Computed values

AcCo2PaO6 (R-3) by r²SCAN+U → in-plane (ab) hole effective mass 3.1 m_e, c-axis hole mass m_h,c 3.0 m_e
orthorhombic Ba4PCl5 (#71) by r²SCAN+rVV10 → hole mass along the a-axis 1.6 m_e, hole effective mass along [010] 32 m_e
tetragonal MgTiN2 (#141) by r²SCAN → in-plane (ab) hole effective mass 0.69 m_e, c-axis hole mass m_h,c 0.37 m_e
triclinic CsMoH2Br8 (#2) by r²SCAN+U+rVV10 → m_h* at 5° from [110] 1.5 m_e, m_h* at 7° from [1−10] 3.3 m_e, valence-band hole effective mass at an angle of 6° to the reciprocal axis c* 5.1 m_e
monoclinic Li2AgPaSe4 (#10) by r²SCAN → m_h* at 14° from [10−1] 0.24 m_e, m_h* at 12° from [101] 0.80 m_e, hole effective mass along [010] 1.2 m_e
monoclinic InGaHfF6 (#5) by r²SCAN → hole effective mass m_h* at 7° from the (100) normal 1.5 m_e, hole effective mass along [010] 1.6 m_e, hole mass 7° off the c-axis 4.4 m_e
CaRh2O4 (Pnma) by r²SCAN → hole effective mass along [010] 4.2 m_e, c-axis hole mass m_h,c 10 m_e, hole mass along the a-axis 19 m_e
orthorhombic Sr2ScGaO5 (#36) by r²SCAN → c-axis hole mass m_h,c 1.5 m_e, hole mass along the a-axis 4.2 m_e, hole effective mass along [010] 7.5 m_e
BaMn(AsO4)2 (C2/m) by r²SCAN+U → hole effective mass along [010] 3.4 m_e, hole mass 6° off the a-axis 6.0 m_e, valence-band hole effective mass at an angle of 6° to the reciprocal axis c* 39 m_e
K3PmBi2Se6 (C2/m) by r²SCAN+rVV10 → hole mass along the a-axis 0.65 m_e, hole effective mass along [010] 0.65 m_e
trigonal RbNaSO4 (#159) by r²SCAN → in-plane (ab) hole effective mass 20 m_e, c-axis hole mass m_h,c 5.6 m_e
CuGeIrS4 (Imma) by r²SCAN → hole effective mass along [010] 0.31 m_e, c-axis hole mass m_h,c 1.2 m_e, hole mass along the a-axis 2.9 m_e
rhombohedral SrPH (#160) by r²SCAN → in-plane (ab) hole effective mass 0.50 m_e, c-axis hole mass m_h,c 0.56 m_e
monoclinic Ra2AlAmO5 (#4) by r²SCAN → hole effective mass along [010] 45 m_e
trigonal BaZn2F6 (#162) by r²SCAN → in-plane (ab) hole effective mass 8.6 m_e, c-axis hole mass m_h,c 42 m_e
tetragonal ordered CsSr0.5Ca0.5F3 (#123) by r²SCAN → in-plane (ab) hole effective mass 1.1 m_e
triclinic C14H32N2O8P2 (#2) by r²SCAN+rVV10 → m_h* at 19° from [1−10] 12 m_e, hole effective mass m_h* at 24° from the (100) normal 20 m_e, hole mass 18° off the c-axis 27 m_e
tetragonal NaBiF4 (#123) by r²SCAN → in-plane (ab) hole effective mass 4.0 m_e, c-axis hole mass m_h,c 3.1 m_e
Tl2SiS3 (P-1) by r²SCAN+rVV10 → hole effective mass at 9° from the b axis 0.60 m_e, valence-band hole effective mass at an angle of 16° to the reciprocal axis c* 1.1 m_e, hole effective mass m_h* at 7° from the (100) normal 3.0 m_e
monoclinic MnSnS4 (#10) by r²SCAN+rVV10 → c-axis hole mass m_h,c 0.40 m_e, hole effective mass along [010] 2.4 m_e
trigonal PaTiI6 (#162) by r²SCAN+U+rVV10 → c-axis hole mass m_h,c 3.2 m_e
trigonal SrMg5Sb4 (#164) by r²SCAN+rVV10 → in-plane (ab) hole effective mass 0.91 m_e, c-axis hole mass m_h,c 0.14 m_e
orthorhombic RbZnCl3 (#36) by r²SCAN+rVV10 → hole mass along the a-axis 0.84 m_e, c-axis hole mass m_h,c 9.4 m_e, hole effective mass along [010] 20 m_e
C5H7NO5S (P21/c) by r²SCAN+rVV10 → hole mass along the a-axis 11 m_e, hole effective mass along [010] 14 m_e
orthorhombic C2H2AgN7O4 (#19) by r²SCAN+rVV10 → hole mass along the a-axis 2.8 m_e, hole effective mass along [010] 12 m_e
NaNi2(SeO4)2(OH)·H2O (Cm) by r²SCAN+U → hole mass 7° off the a-axis 14 m_e, hole effective mass along [010] 16 m_e
orthorhombic Cr2PaIO8 (#65) by r²SCAN → hole mass along the a-axis 0.66 m_e, hole effective mass along [010] 0.81 m_e, c-axis hole mass m_h,c 9.9 m_e
orthorhombic Fe2GaO2(BO3) (#55) by r²SCAN+U → c-axis hole mass m_h,c 1.6 m_e, hole mass along the a-axis 29 m_e
orthorhombic SmCrO3 by r²SCAN+U → hole mass along the a-axis 3.4 m_e, hole effective mass along [010] 3.9 m_e, c-axis hole mass m_h,c 4.1 m_e
monoclinic RbOsO4F (#12) by r²SCAN → m_h* at 21° from [10−1] 42 m_e
monoclinic In(SeO3)F (#11) by r²SCAN → effective hole mass m_h along the reciprocal axis a* 0.76 m_e, c-axis hole mass m_h,c 4.7 m_e, hole effective mass along [010] 6.2 m_e
monoclinic LiN3 (#12) by r²SCAN → hole effective mass along [010] 1.1 m_e, hole effective mass m_h* at 37° from the (100) normal 1.9 m_e, hole mass 37° off the c-axis 14 m_e